DFT results

Compound, Symmetry, Case, Theory, Density of states within about 0.2 eV of the Fermi level [states/eV per atom], Energy relative to the unstrained cell [meV/atom], "Mean in-plane stress, positive in tension [GPa]"
orthorhombic BiCaCoLa2, Imma, "(001)-plane biaxial strain: +1%, cell clamped out of plane", r2SCAN meta-GGA, 0.633, 2.059, 1.116